Simulation summary

clean Si(001)-2x1, reaction Si2H6(g) → Si2H5* + H* (dissociative adsorption; Si2H5 goes to the P atom and H to the Si atom) at the two atoms of one dimer (bare Si and bare P), A = 2.36 nm² per surface cell; r²SCAN+rVV10; transition-state interatomic distance of the Si–P bond made in the reaction 2.84 Å; transition-state interatomic distance of the H–Si bond made in the reaction 1.60 Å; TS bond length of the Si–H bond that is cleaved 1.74 Å; lower bound on ν_imag at the transition state 148 1/cm